r²SCAN gives the (001) surface of NbPt (Pmmn) a surface energy per unit area of 2.18 J/m2.
r²SCAN predicts that Nd₁₁Ni₄In₉ (Cmmm, No. 65) has a bulk modulus B0 of 62 GPa.
r2SCAN+rVV10 gives In6Sb2As3P (P1) a bulk modulus B0 of 56 GPa.
RPBE predicts that LiSrAs (Pnma) has a RPBE adsorption energy of N of 0.97 eV.